Simulation summary

1. monoclinic RbAgMoO₄ (P2₁/m): r2SCAN meta-GGA formation energy relative to the convex hull 33 meV atom⁻¹, atomisation energy per atom 4.71 eV per atom, volumetric mass density 4.33 g/cm³
2. HfMoO4 (I41/amd): r²SCAN+U magnitude of the Mo quadrupole coupling constant 0.795 MHz, Mo NQR frequency ν_NQR (highest line) 0.239 MHz, EFG tensor eigenvalue Vzz for O -3.22 ×10²¹ V/m², quadrupole asymmetry parameter for oxygen 0.93, magnitude of the O quadrupole coupling constant 1.99 MHz, O NQR frequency ν_NQR (highest line) 0.533 MHz
3. C2H8CuMoN2O4 (P21/c): HSE06 hybrid DFT theoretical bandgap energy 3.93 eV
4. trigonal GeIBr (P3m1): r²SCAN+rVV10 in-plane (ab) electron effective mass 0.28 m_e, electron m* (∥ c) 1.4 m_e
5. orthorhombic Sr₂RhIrIn₄ (Amm2), Ir-193 Moessbauer spectrometry: r2SCAN meta-GGA δIS (Ir, rel. to Ir metal) 0.21 mm/s
6. tetragonal Sr₂MnO₃Cl (P4/nmm): r²SCAN+U intensity reflection coefficient at 450 nm 9 %, intensity reflection coefficient at 550 nm 10 %, intensity reflection coefficient at 633 nm 11 %, intensity reflection coefficient at 650 nm 10 %
7. KMg(NH)(NH2) (Pnma): r2SCAN meta-GGA density-of-states mass of conduction electrons 0.43 m_e, conduction-band effective DOS at room temperature 7e+18 cm⁻³, ΔE to next CB 1.18 eV, mh* 1.9 m_e, density of states effective mass of holes 5.8 m_e, effective density of states in the valence band at room temperature 3.5e+20 cm⁻³
8. orthorhombic RhIr₅Al₆ (Cmmm), Ir-193 Moessbauer spectrometry: r2SCAN meta-GGA mean isomer shift δ with respect to metallic iridium -0.50 mm/s